Simulation summary

r2SCAN predicts that NiScGe (space group Pnma, #62) has a B$_{0}$ of 133 GPa.
r²SCAN+rVV10 gives Bi$_{3}$Sb (space group R$\bar{3}$m, #166) a B$_{0}$ of 35 GPa.
r2SCAN gives Sc$_{2}$GeO$_{5}$ (space group C2/c, #15) a B$_{0}$ of 187 GPa.
r2SCAN predicts that Cu$_{4}$Sc$_{3}$Si$_{4}$ (space group Immm, #71) has a B$_{0}$ of 129 GPa.
r2SCAN predicts that Y$_{4}$TeSe$_{3}$ (space group P6$_{3}$/mmc, #194) has a B$_{0}$ of 78 GPa.
r2SCAN predicts that Tb3AlC (space group Pm-3m) has a B$_{0}$ of 81 GPa.
r²SCAN+rVV10 gives CoAl15Sb12As4 (space group R3m) a B$_{0}$ of 61 GPa.
r2SCAN predicts that Fe3B4 (space group Immm) has a B$_{0}$ of 265 GPa.
r²SCAN+U predicts that V$_{4}$La$_{11}$O$_{26}$ (space group P1, #1) has a B$_{0}$ of 92 GPa.
r2SCAN gives ZnCu$_{4}$Ni$_{3}$ (space group C2/m, #12) a B$_{0}$ of 179 GPa.
r²SCAN+rVV10 predicts that Y$_{3}$GeS$_{2}$ (space group P$\bar{3}$m1, #164) has a B$_{0}$ of 83 GPa.
r2SCAN gives CaSb2Te4 (space group R-3m) a B$_{0}$ of 23 GPa.
r2SCAN predicts that V$_{8}$GaMg$_{7}$O$_{16}$ (space group P$\bar{1}$, #2) has a B$_{0}$ of 172 GPa.
r2SCAN gives VNa$_{3}$O$_{4}$ (space group Pmn2$_{1}$, #31) a B$_{0}$ of 50 GPa.
r2SCAN gives Heusler InNi$_{2}$Mg a B$_{0}$ of 122 GPa.
r2SCAN gives Nb2OF5 (space group I4/mmm) a B$_{0}$ of 116 GPa.
r2SCAN gives YGeO (space group P21/m) a B$_{0}$ of 80 GPa.
r2SCAN predicts that ZrB (space group Cmcm, #63) has a B$_{0}$ of 174 GPa.
r²SCAN+rVV10 predicts that SrCu (space group Pm-3m) has a B$_{0}$ of 34 GPa.
r2SCAN gives Lu17PdAl6O36 (space group P1) a B$_{0}$ of 174 GPa.
r²SCAN+rVV10 predicts that Ga$_{2}$SiS (space group I$\bar{4}$2d, #122) has a B$_{0}$ of 71 GPa.
r²SCAN+U predicts that MnNiMgO$_{4}$ (space group P4$_{1}$22, #91) has a B$_{0}$ of 178 GPa.
r²SCAN+rVV10 predicts that monoclinic AlGaO$_{3}$ (space group C2/m, #12) has a B$_{0}$ of 196 GPa.
r²SCAN+U predicts that Fe$_{3}$P$_{2}$O$_{11}$H$_{3}$ (space group Pbcn, #60) has a B$_{0}$ of 98 GPa.